Calculated properties

## alpha-GaN, manganese–lithium complex (MnGa–LiGa), charge 0, spin 1, about Cs symmetry, nucleus: Ga with 4 N at 1.92 to 2.00 Å, 3.18 Å from the atom with the most spin, mean of 2 alike
DD-PBE0 on HSE06 geometries results
remark: the isotropic part lacks core polarization
⁶⁹Ga isotropic hyperfine coupling: 32.5 MHz
⁶⁹Ga anisotropic hyperfine parameter b (A∥ = a + 2b): 2.34 MHz

## β-Ga2O3 [C2/m], C on O's site next to Mg on Ga's site, charge 0, spin 1/2, on the O site with 3 Ga at a mean 1.91 Å and the Ga site with 6 O at a mean 2.00 Å, about C1 symmetry, nucleus: Ga with 5 O at 1.97 to 2.08 Å and 1 C at 2.02 Å, 2.02 Å from the atom with the most spin
r2SCAN on HSE06 geometries results
remark: the isotropic part lacks core polarization; in a test radical the isotropic part was over 25% off the all-electron value
⁶⁹Ga isotropic hyperfine coupling: -58.1 MHz
⁶⁹Ga anisotropic hyperfine parameter b (A∥ = a + 2b): 6.76 MHz